Calculated properties

r²SCAN ΔSCF run on 2H-MoS2 in P6_3/mmc, molybdenum monovacancy adjacent to substitutional oxygen on the sulfur site, 2H polytype, at the measured lattice, charge -2, atom: Mo with 1 O at 1.91 Å and 5 S at 2.35 to 2.45 Å, 1.9 Å from the defect (remark: such values missed their lab check, which had only other elements) finished: Mo 3d core-level shift relative to the perfect crystal = -0.46 eV, Mo 3d BE shift due to initial-state effects, relative to the perfect lattice = -0.39 eV, final-state relaxation contribution to the Mo 3d BE shift from the perfect-lattice value = -0.07 eV